DFT results

We ran PET-OMat-S (machine-learned potential) on carborundum [C2/m, no. 12] (-2.4% uniaxial strain along [100]) and found that its wavenumber of the lowest-lying optical phonon at the Brillouin zone centre (negative if imaginary) is 208.9 cm-1.

We ran GGA-PBEsol on Cu6SnWSeS7 [R3m, no. 160] and found that its CBM effective mass is 0.11 m_e.

We ran rVV10 on Hg4BrCl5I2 [Fmm2] and found that its CBM effective mass is 0.18 m_e.

When Ba2ScBiO6 [Fm-3m] is calculated with r²SCAN, the CBM effective mass is 0.54 m_e.